{"compound": "hydroxylated wurtzite ZnO(0001), with 5.6 bridging OH per nm²", "system": "surface O atom (bonded to H and Zn, and to Sn of the adsorbate; donating an H bond to O; 0.5 Å above the adsorbate-free surface's top heavy atom) beside the adsorbed product of the step O-H* + Sn(NMe2)4 → O-Sn(NMe2)3* + HNMe2, coverage 0.92 per nm²", "method": "r2SCAN ΔSCF on r2SCAN+rVV10 geometries", "remark": "its lab check passed, but had no case like this; the slab has an unscreened polarization field; the product may have lower forms", "final-state component of the O 1s CLS (referenced to the substrate line) [eV]": 0.84}